crystal & space group & system & observed & method & remark & result \\
\hline
magnesium zinc oxide MgZn$_{5}$O$_{6}$ & C2/m, no. 12 & - & - & r2SCAN meta-GGA & - & formation energy -1.8 eV/atom \\
Ta$_{2}$AgAl$_{3}$ intermetallic & P6$_{3}$/mmc, no. 194 & - & - & SevenNet-0 (machine-learned potential) & - & lowest optical phonon at the zone centre (negative if imaginary) 49.35 cm⁻¹ \\
Bi$_{5}$SbTe$_{9}$ & P3m1, no. 156 & point defect V$_{Te}^{0}$ (site 5 of 9), 45-atom cell, from the pure elements & - & SOGGA & doubtful: it includes the strain energy of another functional's geometry & formation energy 2.0 eV \\
Zn$_{2}$SiO$_{4}$ & P$\bar{3}$m1, no. 164 & - & - & GGA-PBEsol & - & elastic constant C13 97.08 GPa; elastic constant C33 330.9 GPa; elastic constant C44 51.49 GPa; Poisson's ratio (Hill average) 0.383 \\
PdNiF2 & R-3m & - & - & BLYP & - & computed band gap 0.0 eV \\
Ti$_{2}$MnPt$_{2}$PdAl$_{2}$ & P$\bar{4}$m2, no. 115 & point defect V$_{Pt}^{0}$ (next to 4 Al, 4 Pd and 4 Ti), 32-atom cell, from the pure elements & - & PET-OMAD-S (machine-learned potential) & - & formation energy 2.5 eV \\
vysotskite (PdS) & - & point defect Br$_{S}$, 1 in 16 & - & GGA-PBEsol & - & substitution energy 0.8 eV \\
uranium cobalt phosphide UCoP$_{2}$ & P4/nmm, no. 129 & - & - & GGA-PBEsol & - & density of states within about 0.2 eV of the Fermi level 1.616 states/eV per atom; spin polarisation near the Fermi level 41.65 %; largest spin moment on one atom 1.024 μB \\
CdZn3Te4 & P-4m2 & neutral Cd-on-Te antisite (next to 4 Zn), 32-atom cell, from the pure elements & - & MACE-MPA-0 (machine-learned potential) & - & formation energy 2.5 eV \\
LuAuAl intermetallic & P31m, no. 157 & point defect Zn$_{Al}$, 1 in 9 & - & r2SCAN meta-GGA & - & lattice constant a 7.166 Å; lattice constant c 4.007 Å; mean distance from the doped site to its 12 nearest neighbours 3.026 Å; change in volume per atom -0.077 % \\
zirconium vanadium palladium nitride Zr$_{2}$VPdN & P4/mmm, no. 123 & point defect C$_{N}$, 1 in 6 & - & r2SCAN meta-GGA & doubtful: the cells may be in different spin or electronic states, so their differences needn't come from the stated change & lattice constant a 4.495 Å; lattice constant c 3.899 Å; mean distance from the doped site to its 2 nearest neighbours 1.958 Å; change in volume per atom 1.508 % \\
magnesium copper germanide Mg$_{2}$Cu$_{3}$Ge & P6$_{3}$/mmc, no. 194 & point defect Cd$_{Mg}$, 1 in 12 & - & DFT-LDA & doubtful: it includes the strain energy of another functional's geometry & substitution energy 0.5 eV \\
ordered Hg$_{0.2}$Mg$_{0.1}$Zn$_{0.7}$Se$_{0.2}$Te$_{0.8}$ & Cm, no. 8 & - & - & GGA-PBEsol & - & volume 28 Å³/atom \\
lanthanum titanium oxide La$_{3}$Ti$_{4}$O$_{12}$ & Amm2, no. 38 & point defect V$_{La}^{0}$ (site 1 of 3), 38-atom cell, from the pure elements & - & GGA-PBEsol & - & formation energy 7.2 eV \\
ordered Ge$_{1.5}$Si$_{1.5}$C & Pm, no. 6 & - & - & GGA-PBEsol & - & volume 16 Å³/atom \\
Sr$_{6}$SiSn$_{2}$ & P31m, no. 157 & point defect V$_{Sn}^{0}$, 27-atom cell & - & mBEEF & - & net spin moment of the cell 2 μB; largest spin moment on one atom 0.052 μB \\
ordered La$_{3}$MnIn$_{0.5}$Ga$_{0.5}$S$_{7}$ & P3, no. 143 & - & - & r2SCAN+rVV10 & not the ground state & hole mass (harmonic mean over directions) 2.729 m_e; largest spin moment on one atom 4.404 μB; energy of mixing from La3MnGaS7 and La3MnInS7 in the P63 structure 1.477 meV/atom \\
indium gallium phosphide InGa$_{5}$P$_{6}$ & P2, no. 3 & point defect V$_{P}^{0}$ (next to 3 Ga and 1 In), 24-atom cell, from the pure elements & - & MACE-MPA-0 (machine-learned potential) & - & formation energy 2.3 eV \\
cesium sodium aluminum fluoride Cs$_{2}$NaAlF$_{6}$ & Fm$\bar{3}$m, no. 225 & point defect Na$_{Al}^{0}$, 40-atom cell, from the pure elements & - & GGA-PBEsol & - & formation energy 10.7 eV \\
Y5Pd4In & P4/mmm & (110) surface, 4.9 Å film & - & HSE06 hybrid DFT & - & computed band gap 0.0 eV \\
zinc indium sulfide Zn$_{5}$In$_{2}$S$_{8}$ & I$\bar{4}$m2, no. 119 & point defect Au$_{Zn}$ (site 2 of 2), 1 in 10 & undoped Zn5In2S8 (hexagonal): band gap = 2.84 eV & r2SCAN meta-GGA & - & computed widest gap near the Fermi level 1.613 eV; computed gap between filled and empty levels 0.000 eV \\
Fe$_{5}$CoNi$_{4}$ intermetallic & P4/mmm, no. 123 & (110) surface, 7.0 Å film & - & HSE06 hybrid DFT & - & density of states within about 0.2 eV of the Fermi level 0.272 states/eV per atom; spin polarisation near the Fermi level -15.13 %; largest spin moment on one atom 3.414 μB \\
TaSiP & P4/nmm, no. 129 & - & - & GGA-PBEsol & - & lowest optical phonon at the zone centre (negative if imaginary) 96.38 cm⁻¹ \\
barium magnesium aluminum silicide BaMgAl$_{2}$Si & Imm2, no. 44 & - & - & SCAN+rVV10 & - & density of states within about 0.2 eV of the Fermi level 0.253 states/eV per atom \\
PdCuAl$_{2}$ intermetallic & Fm$\bar{3}$m, no. 225 & point defect Co$_{Pd}$, 1 in 8 & - & HSE06 hybrid DFT & - & density of states within about 0.4 eV of the Fermi level 0.186 states/eV per atom \\
cesium magnesium phosphide Cs$_{4}$MgP$_{2}$ & R$\bar{3}$m, no. 166 & - & - & HSE06 hybrid DFT & - & formation energy -0.3 eV/atom \\
alpha-SrSiO$_{3}$ & C2/c, no. 15 & point defect Ge$_{O}$ (site 4 of 5), 1 in 18 & - & GGA-PBEsol & - & net spin moment of the cell 2 μB; largest spin moment on one atom 0.517 μB \\
Ge$_{2}$As$_{2}$Te$_{5}$ & P$\bar{3}$m1, no. 164 & - & - & MS0 & - & computed widest gap near the Fermi level 0.308 eV; computed gap between filled and empty levels 0.308 eV \\
Cd$_{2}$ZnSSe$_{2}$ & P3m1, no. 156 & (11$\bar{2}$0) surface, 8.3 Å film & - & r2SCAN meta-GGA & - & surface energy 0.4 J/m2 \\
Ag$_{2}$NiAu intermetallic & Cmmm, no. 65 & - & - & PET-OMat-S (machine-learned potential) & - & shear modulus (Hill average) 32.12 GPa; Young's modulus (Hill average) 88.37 GPa; Poisson's ratio (Hill average) 0.376; longitudinal speed of sound in a polycrystal 3.624 km/s; transverse speed of sound in a polycrystal 1.618 km/s; elastic Debye temperature 215.9 K \\
Mg$_{3}$La$_{3}$Au$_{2}$In intermetallic & P$\bar{6}$2m, no. 189 & (10$\bar{1}$0) surface, 6.5 Å film & - & GGA-PBEsol & - & surface energy 1.1 J/m2 \\
Zr$_{2}$AgAl$_{2}$ intermetallic & P4/mbm, no. 127 & (100) surface, 13.2 Å film & - & HSE06 hybrid DFT & doubtful: the k-mesh, or the interpolation on it, may be too coarse & work function 3.8 eV \\